Calculated properties

formula	symmetry	method	remark	result
Sr2MnZrO6	R-3, No. 148	DFT-r2SCAN	-	net magnetization 0.0 μB/atom
TaO2Cl	Cmcm	an optimally tuned hybrid with spin-orbit coupling	-	computed energy band gap 5.2 eV
Th2B3C15	C2	the learned potential PET-MAD, at its own relaxed structure and not DFT's	-	volume after relaxation with a machine-learning potential only 10.43 Å3/atom; formation energy after relaxation with a machine-learned potential only -0.089 eV atom⁻¹; MLIP E_hull (MLIP-relaxed structure) 142 meV/atom
K2CrF6	P-3m1	r2SCAN+rVV10	the magnetic order is undecided	largest atomic magnetic moment 1.61 μB; spontaneous magnetization 0.19 T; energy gain of the FM state over the most stable alternative spin configuration 0.0 meV per magnetic atom
C3Bi	R-3m	r2SCAN+rVV10	-	mean atomic volume 18 Å3/atom
murdochite-type Mg6MnO8	-	DFT-r2SCAN	-	largest atomic magnetic moment 2.54 μB; spontaneous magnetization 0.00 T; energy gain of the FM state over the most stable alternative spin configuration -2 meV per magnetic atom
Ba2Zn3As2O2	I4/mmm, No. 139	DFT-r2SCAN	-	ρ 6.26 g cm⁻³; decomposition energy ΔEd (compound minus competing phases) 6 meV/atom; E_coh per atom 3.68 eV atom⁻¹
KEuFe4As4	P4/mmm, No. 123	DFT-r2SCAN	-	mean atomic volume 20 Å3/atom